| Compound | Case | Functional | Remark | Atomic moment of rhodium by Hirshfeld analysis [μ_B] | net spin magnetization [μ_B] |
|---|---|---|---|---|---|
| single Rh atom on freestanding 1T-ZrS2 monolayer with one S vacancy in the top S layer | at the transition state for passing through | r2SCAN+rVV10 | the spin state depends on the k-mesh | 0.07 | 1 |